{"compound": "Mg4Pd2Au3 intermetallic", "space_group": "C2/m, No. 12", "method": "r2SCAN", "Pd 4d electron count per atom (filled states)": 9.6, "centroid of the occupied Pd 4d PDOS (E_F = 0) [eV]": -2.95, "Au 5d electron count per atom (filled states)": 9.8, "centroid of the occupied Au 5d PDOS (E_F = 0) [eV]": -5.02}
{"compound": "Sc2CrSbO8", "space_group": "Cmmm", "method": "r2SCAN+U", "Sb 5p electron count per atom (filled states)": 1.0, "mean energy of the filled antimony 5p states measured from the valence band edge [eV]": -4.94, "O 2p electron count per atom (filled states)": 4.9, "mean energy of the filled oxygen 2p states measured from the valence band edge [eV]": -2.73}
{"compound": "LaRh2SnP (lanthanum rhodium tin phosphide)", "space_group": "P4/nmm, No. 129", "method": "r2SCAN", "Sn 5s electron count per atom (filled states)": 1.3, "centroid of the occupied Sn 5s PDOS (E_F = 0) [eV]": -7.86, "Sn 5p electron count per atom (filled states)": 2.6, "centroid of the occupied Sn 5p PDOS (E_F = 0) [eV]": -2.91, "P 3p electron count per atom (filled states)": 3.5, "centroid of the occupied P 3p PDOS (E_F = 0) [eV]": -4.04}
{"compound": "Sc2IrPdIn4 intermetallic", "space_group": "Amm2, No. 38", "method": "r2SCAN", "Sc 3d electron count per atom (filled states)": 1.7, "centroid of the occupied Sc 3d PDOS (E_F = 0) [eV]": -1.88, "Ir 5d electron count per atom (filled states)": 8.2, "centroid of the occupied Ir 5d PDOS (E_F = 0) [eV]": -2.53, "Pd 4d electron count per atom (filled states)": 9.3, "centroid of the occupied Pd 4d PDOS (E_F = 0) [eV]": -3.60}
{"compound": "Ti3Au4In intermetallic", "space_group": "P4/mmm, No. 123", "method": "r2SCAN", "In 5p electron count per atom (filled states)": 2.7, "centroid of the occupied In 5p PDOS (E_F = 0) [eV]": -3.62}
{"compound": "Eu2LuS3 (europium lutetium sulfide)", "space_group": "P-3m1, No. 164", "method": "r2SCAN", "S 3p electron count per atom (filled states)": 4.6, "centroid of the occupied S 3p PDOS (E_F = 0) [eV]": -4.91}
{"compound": "half-Heusler NdPdBi", "method": "r2SCAN+rVV10", "Bi 6p electron count per atom (filled states)": 3.6, "mean energy of the filled bismuth 6p states measured from the valence band edge [eV]": -2.77}
{"compound": "Ba2Mg3Sn4 intermetallic", "space_group": "C2/m, No. 12", "method": "r2SCAN", "Ba 5p electron count per atom (filled states)": 6.0, "centroid of the occupied Ba 5p PDOS (E_F = 0) [eV]": -14.31, "Sn 5s electron count per atom (filled states)": 1.6, "centroid of the occupied Sn 5s PDOS (E_F = 0) [eV]": -7.66, "Sn 5p electron count per atom (filled states)": 3.8, "centroid of the occupied Sn 5p PDOS (E_F = 0) [eV]": -2.43}
{"compound": "SrCuSeF", "space_group": "P4/nmm, No. 129", "method": "r2SCAN", "Cu 3d electron count per atom (filled states)": 9.8, "mean energy of the filled copper 3d states measured from the valence band edge [eV]": -1.99, "Se 4p electron count per atom (filled states)": 5.2, "mean energy of the filled selenium 4p states measured from the valence band edge [eV]": -3.53, "F 2p electron count per atom (filled states)": 5.8, "mean energy of the filled fluorine 2p states measured from the valence band edge [eV]": -6.10}
{"compound": "CoF2·2H2O", "space_group": "P-1", "method": "r2SCAN+U+rVV10", "Co 3d electron count per atom (filled states)": 7.2, "mean energy of the filled cobalt 3d states measured from the valence band edge [eV]": -2.05, "O 2p electron count per atom (filled states)": 5.1, "mean energy of the filled oxygen 2p states measured from the valence band edge [eV]": -4.57, "H 1s electron count per atom (filled states)": 0.3, "mean energy of the filled hydrogen 1s states measured from the valence band edge [eV]": -7.67}
{"compound": "Sr2ZnIn2 intermetallic", "space_group": "C2/m, No. 12", "method": "r2SCAN", "Zn 3d electron count per atom (filled states)": 10, "centroid of the occupied Zn 3d PDOS (E_F = 0) [eV]": -7.18, "In 5s electron count per atom (filled states)": 1.6, "centroid of the occupied In 5s PDOS (E_F = 0) [eV]": -5.23, "In 5p electron count per atom (filled states)": 3.0, "centroid of the occupied In 5p PDOS (E_F = 0) [eV]": -1.44}
{"compound": "CdFeTeO6", "space_group": "P42nm", "method": "r2SCAN+U", "Cd 4d electron count per atom (filled states)": 9.8, "centroid of the occupied Cd 4d PDOS (E_F = 0) [eV]": -6.28, "Fe 3d electron count per atom (filled states)": 5.6, "centroid of the occupied Fe 3d PDOS (E_F = 0) [eV]": -5.88, "Te 5s electron count per atom (filled states)": 0.7, "centroid of the occupied Te 5s PDOS (E_F = 0) [eV]": -9.86}
{"compound": "RbCoFe2Br8 (rubidium cobalt iron bromide)", "space_group": "P1, No. 1", "method": "r2SCAN+U+rVV10", "Br 4p electron count per atom (filled states)": 5.5, "mean energy of the filled bromine 4p states measured from the valence band edge [eV]": -2.30}
{"compound": "LiGdPtSn intermetallic", "space_group": "F-43m, No. 216", "method": "r2SCAN", "Gd 5d electron count per atom (filled states)": 2.5, "mean energy of the filled gadolinium 5d states measured from the valence band edge [eV]": -2.44, "Gd 4f electron count per atom (filled states)": 7.0, "mean energy of the filled gadolinium 4f states measured from the valence band edge [eV]": -5.05, "Pt 5d electron count per atom (filled states)": 9.0, "mean energy of the filled platinum 5d states measured from the valence band edge [eV]": -3.41}
{"compound": "Mg2Ag intermetallic", "space_group": "P-62m, No. 189", "method": "r2SCAN", "Ag 4d electron count per atom (filled states)": 9.9, "centroid of the occupied Ag 4d PDOS (E_F = 0) [eV]": -5.31}
{"compound": "CrMnIrGa intermetallic", "space_group": "F-43m, No. 216", "method": "r2SCAN", "Cr 3d electron count per atom (filled states)": 5.1, "centroid of the occupied Cr 3d PDOS (E_F = 0) [eV]": -2.46, "Mn 3d electron count per atom (filled states)": 5.5, "centroid of the occupied Mn 3d PDOS (E_F = 0) [eV]": -2.98, "Ir 5d electron count per atom (filled states)": 8.1, "centroid of the occupied Ir 5d PDOS (E_F = 0) [eV]": -3.24}